First-principles data

Within r²SCAN+rVV10, the etch step (*O)Si(CH3)3 + HF(g) + NH3(g) → *OH + NH3(g) + SiF(CH3)3(g) (HF breaking the last Si-O back bond, with NH3 as the proton's relay) on α-cristobalite SiO2(101) with 2.4 -OSi(CH3)3 nm⁻² and 2.4 OH nm⁻² (A = 1.63 nm² per surface cell) (remark: not checked against measurements; a proton is already shared or passed in the adsorbed state) is found to have a co-adsorption energy of both molecules before reaction (negative if bound) of -1.56 eV.